Computed values

According to r2SCAN meta-GGA, Ti2B (Cmcm) has an E_form of -0.53 eV atom⁻¹.
According to rev-vdW-DF2, La2SnBr2 (R-3m) has an E_form of -1.46 eV atom⁻¹.
According to r2SCAN meta-GGA, Ac2MgThO6 (P2_1/c) has an E_form of -3.52 eV atom⁻¹.
According to HSE06 hybrid DFT, Na2Ca3AgAs3 (Amm2) has an E_form of -0.93 eV atom⁻¹.
According to DFT (PBEsol), V3Re3OsSi (R-3m) has an E_form of -0.34 eV atom⁻¹.
At the r2SCAN meta-GGA level, half-Heusler ScNiBi (F-43m) shows an E_form of -0.70 eV atom⁻¹.
According to r2SCAN+rVV10, Na3Cu3P2 (P-3m1) has an E_form of -0.27 eV atom⁻¹.
At the rev-vdW-DF2 level, SnCl4 (P-43m) shows an E_form of -1.05 eV atom⁻¹.
At the r2SCAN+rVV10 level, RbOsP (P4/nmm) shows an E_form of -0.40 eV atom⁻¹.
According to optB86b-vdW, NbO2Cl (P2_1/m) has an E_form of -2.41 eV atom⁻¹.
According to r2SCAN+rVV10, Tl2SiF6 (Fm-3m) has an E_form of -2.89 eV atom⁻¹.
According to r2SCAN+rVV10, Li2BaGeS4 (I-42m) has an E_form of -1.47 eV atom⁻¹.
According to rev-vdW-DF2, Li2BeF4 (I-42m) has an E_form of -3.21 eV atom⁻¹. Experimentally, Li2BeF4 (R-3) has a formation enthalpy of -2274 kJ/mol (298 K).
At the r2SCAN+rVV10 level, BaSiH6 (R-3m) shows an E_form of -0.32 eV atom⁻¹.
At the r2SCAN meta-GGA level, MgPdZn2 (Fm-3m) shows an E_form of -0.37 eV atom⁻¹.
At the HSE06 hybrid DFT level, KNa2Sb (Fm-3m) shows an E_form of -0.51 eV atom⁻¹.
At the r2SCAN+rVV10 level, CsMgBr3 (P6_3/mmc) shows an E_form of -1.91 eV atom⁻¹.
At the r2SCAN+D4 level, H3IO3·H2O (P2_1) shows an E_form of -0.78 eV atom⁻¹.
At the r2SCAN meta-GGA level, LuYRuPt (F-43m) shows an E_form of -0.86 eV atom⁻¹.
According to r2SCAN meta-GGA, YZnSnH (P3m1) has an E_form of -0.52 eV atom⁻¹.
According to r2SCAN meta-GGA, NaAgF2 (Pmmn) has an E_form of -2.02 eV atom⁻¹.
According to r2SCAN meta-GGA, Zr4P4S (I4/m) has an E_form of -1.47 eV atom⁻¹.
At the DFT (PBEsol) level, YMg2Cd (F-43m) shows an E_form of -0.23 eV atom⁻¹.
According to r2SCAN meta-GGA, RbC2O2 (C2/m) has an E_form of -1.11 eV atom⁻¹.
At the r2SCAN meta-GGA level, PbPoO3 (P4_1) shows an E_form of -1.11 eV atom⁻¹.
According to r2SCAN+rVV10, Th2N2Te (I4/mmm) has an E_form of -2.12 eV atom⁻¹.
According to r2SCAN meta-GGA, Lu2IrPd (P4/mmm) has an E_form of -0.99 eV atom⁻¹.
According to DFT (PBEsol), Ba3IrN3 (P6_3/m) has an E_form of -0.55 eV atom⁻¹.
At the r2SCAN meta-GGA level, LuYS2 (P4/mmm) shows an E_form of -2.15 eV atom⁻¹.
At the r2SCAN+rVV10 level, CuZrTaSe5 (Cmc2_1) shows an E_form of -0.99 eV atom⁻¹.
At the r2SCAN meta-GGA level, double perovskite Ba2MgUO6 shows an E_form of -3.31 eV atom⁻¹. When it is measured, the formation enthalpy is -3245.9 kJ/mol (298.15 K).
At the r2SCAN+rVV10 level, Hg3SnF6 (C2/m) shows an E_form of -1.96 eV atom⁻¹.